First-principles data

compound & system & method & remark & result \\
\hline
CH3CH(CH3)OH on the methylcyclopentadienyl-modified Ru(0001) slab (initial MeCp surface density 1.9 per nm²) & simulation cell of 1.59 nm² in the surface plane & rev-vdW-DF2 & this method missed its lab check on clean surfaces & adsorption energy ΔE_ads (exothermic negative) -0.80 eV \\
H2* → 2 H* on Si-terminated TaSi2(10-12) with 5.2 Cl atoms per nm² preadsorbed & simulation cell of 1.53 nm² in the surface plane & harmonic transition-state theory on optB88-vdW//rev-vdW-DF2 & the same calculation in rev-vdW-DF2 missed its lab check on clean surfaces' barriers & log₁₀ of the forward rate constant k_f (s⁻¹) at 200 °C 7.2; log₁₀ of the forward rate constant k_f (s⁻¹) at 300 °C 7.6; log₁₀ of the forward rate constant k_f (s⁻¹) at 400 °C 7.9; log10 of the reverse rate coefficient in s⁻¹ per surface site at 300 °C, for unit coverages of the reacting species 6.9; log10 of the reactive sticking coefficient at 300 °C, neglecting site blocking by the layer -3.7 \\
Cu substituting for Sc at the coincidence interface of Al3Sc(111) with N-terminated wurtzite AlN(000-1) & one solute atom per 1.16 nm², matched at 4:13 surface cells, rotated by 13.9°, AlN strained by 3.2% and 3.2% & r²SCAN & this method missed its lab check; an idealized interface, with no sites tried inside the AlN; the conductor would break within itself first; the fracture surfaces are metastable & free-surface minus interface segregation energy per solute atom (Rice-Wang, negative = embrittling), with the solute on the Al3Sc fracture surface 0.10 eV; shift in the work of separation per unit interface area due to segregation, for cleavage leaving the solute on Al3Sc 0.01 J/m2 \\
SiH3I surface species on a Mo5Si3(110) slab with silicon termination & - & detailed balance with unit sticking on rev-vdW-DF2 & this method missed its lab check on binding energies; some starts fell apart, so it may be short-lived & log10 of the thermal desorption rate constant k_des in s⁻¹ at 200 °C 2.0; log10 of the thermal desorption rate constant k_des in s⁻¹ at 300 °C 4.5; log10 of the thermal desorption rate constant k_des in s⁻¹ at 400 °C 6.3 \\
amorphous In-Zn oxide (In:Zn = 1:2) & O atom (bonded to 2 In and 2 Zn at 2.03 to 2.19 Å), defect-free, quenched sample 4 & LAK on r²SCAN geometries & such values missed their lab check; a learned potential made the glass & ¹⁷O quadrupolar coupling constant C_Q -2.27 MHz \\
a-InGaZnO4 terminated by OH at an areal density of 6.9 nm⁻² & band of the O-H stretch of OH bonded to Ga and In (one mode per cell) at the reacting site after the step O-SiH2(NHtBu)* + H2O → O-SiH2(OH)* + tBuNH2 (earlier: SiH2(NHtBu)2 binds at O-H and loses NHtBu as tBuNH2), lateral cell size 1.2 nm² & r²SCAN+rVV10 & one small patch, and a learned potential made the glass; the product may have lower forms & mean bond distance of the stretching bonds 0.965 Å; bond-parallel Cartesian force constant k_∥ between the two bonded atoms 48.1 eV/Å² \\
vacancy-compensated Ga-doped ZrO2 (monoclinic, P21/c) with 6.25% Ga on cation sites and 1.56% vacancies on O sites & epitaxially strained to the (001) plane of the polar phase at -3% biaxial strain, in its own lowest-energy orientation, single Zr30Ga2O63 SQS & HSE06 on r²SCAN+rVV10 geometries & not checked against measurements & highest occupied state relative to that of the polar Pca2_1 film (anion alignment) -0.09 eV; E_CBM − E_CBM(polar Pca21 film), aligned at the anions -0.22 eV \\
polar Pca2₁ phase of ZrO2 with 12.5 cat.% Ho and compensating vacancies on 3.12% of O sites & cell and ions relaxed to zero stress, single Zr28Ho4O62 SQS cell, single-domain state, 1 along the long axis, 3 along P measured from the fluorite phase & DFT-LDA & not checked against measurements; a more distorted form of the stress-free polar phase is lower & elastic constant C11 343 GPa; elastic constant C22 374 GPa; elastic constant C33 383 GPa; elastic constant C23 142 GPa; elastic constant C13 135 GPa; elastic constant C12 159 GPa \\
cubic GaAs & interstitial Mo diffusion, path: the lowest for long-range travel, charge +2 & GGA-PBEsol & a change of spin could lower the barrier; the same calculation in r2SCAN missed its lab check & lowest principal value of the migration dipole tensor, P_saddle − ⟨P_ground⟩ with the ground state averaged over its orientations (positive when it dilates the lattice) 4.7 eV; middle eigenvalue of ΔP = P_saddle − ⟨P_ground state⟩, with ⟨ ⟩ the average over orientations (positive for lattice expansion) 7.0 eV; maximum eigenvalue of the elastic dipole difference P_saddle − ⟨P_gs⟩, with ⟨ ⟩ the average over orientations (positive = expansive) 8.8 eV \\
low-cristobalite SiO2(101) (single-silanol coverage: 4.9 nm⁻²) & band of the Si-O stretch of OH bonded to Si (mixed with the motion of the slab's own bonds; 3 modes per cell) at the reacting site after the step Al-O-H* + HfCl4 → Al-O-HfCl3* + HCl (earlier: AlMe3 monomer binds at O-H and loses Me as CH4, then H2O replaces the grafted group's Me with OH, releasing CH4 (twice)), lateral cell size 1.6 nm² & r²SCAN+rVV10 & such values missed their lab check in r2SCAN+rVV10; the product may have lower forms & mean harmonic wavenumber weighted by IR intensity 969 cm-1; harmonic frequency of the deuterated isotopologue (D replacing H) 948 cm-1 \\
reaction AlH3(N(CH3)3)* → AlH2(N(CH3)3)* + H* on Mo(110) precovered with 3.6 N(CH3)2 per nm² & simulation cell of 1.12 nm² in the surface plane & RPBE//rev-vdW-DF2 & the layer rearranges into a higher form than its reference, and a lower one may exist & E_TS − E(gas-phase reactant) -0.46 eV; difference in gas-referenced transition-state energy between the covered and clean surfaces (covered − clean) 2.05 eV \\
the reaction SiH2I2* → SiH2I* + I* on Ni/Si-terminated NiSi(111) precovered with 2.6 PF3 per nm² & 1.16 nm² cell & harmonic transition-state theory on rev-vdW-DF2 & this method missed its lab check on clean surfaces' barriers; the layer rearranges into a higher form than its reference, and a lower one may exist; any barrier to entering the layer is left out & log10 of the reactive sticking coefficient at 300 °C, neglecting site blocking by the layer -4.7 \\